First-principles data

clean Mo(110) vs. methylated amorphous SiO2 as a proxy for SiOCH, with Si-CH3 and OH densities of 2.8 and 1.4 nm⁻², initial uptake of bis(ethylcyclopentadienyl)ruthenium after the inhibitor aniline (100 Pa; a layer with a one-molecule gap in each cell wherever it stays), precursor at 10 Pa by transition-state theory on optB88-vdW//r2SCAN+rVV10 (no better than guessing on published processes) (remark: r2SCAN+rVV10 missed its lab check on sticking probabilities; first steps on ideal surfaces, not a film's selectivity; one patch of a glass that a learned potential made; the limits are for a further step that takes 1 s or no time; the slab may have a lower form; this approach missed its lab check on selectivity; uptake on SiOCH is rough) => lower bound on log10(r_uptake on Mo(110) / r_uptake on SiOCH) at 150 °C 14.4, upper limit of log10(R_Mo(110)/R_SiOCH) for uptake at 150 °C 18.1